Calculated properties

Crystal; Symmetry; System; Method; Calculated direct gap Eg,dir [eV]
MgO6Si2Zn; C2/c; (110) slab, 12.9 Å thick film; HSE06; 5.140